rev-vdW-DF2 run on surface reaction SiHOH_ads → OH_ads + SiH_ads over Ru(10-15) (remark: not checked against measurements) finished: ΔE_rxn (species adsorbed separately) = -0.74 eV